Crystal, Case, Method, Average Mn-C bond distance [Å], Shortest intermolecular d(C···C) [Å], Minimum intermolecular O–H distance [Å], Minimum intermolecular C–H distance [Å], Minimum intermolecular Mn–N distance [Å]
solid Mn(C11H12N)(CO)3, "molecular crystal, space group P-1, 2 formula units per primitive cell", rev-vdW-DF2, 2.035, 3.26, 2.45, 2.88, 4.20